DFT results

According to r2SCAN+rVV10, Ni3MnTe8 [C2/m] has an absolute local spin moment on Mn including SOC of 3.48 μB.
At the r2SCAN+rVV10 level, Na2MnSnS4 [C2] shows an absolute local spin moment on Mn including SOC of 4.19 μB.